crystal & case & functional & remark & IR intensity per cell with the field normal to the surface [km/mol] \\
\hline
α-cristobalite SiO2(101) slab bearing 4.9 single silanols (≡Si-OH) per square nanometer of surface & band of the Si-O stretch of OH bonded to Si (mixed with the bend of OH bonded to Si; motion of the slab's own bonds; the higher in wavenumber of 2 such; one mode per cell) at the reacting site before the step O-SiMe3* + ZrCp(NMe2)3 → O-Zr(C5H5)(NMe2)2* + SiMe3(NMe2) (earlier: SiMe3(NMe2) binds at O-H and loses NMe2 as HNMe2), simulation cell of 1.6 nm² & rev-vdW-DF2 & not checked against measurements & 0.5 \\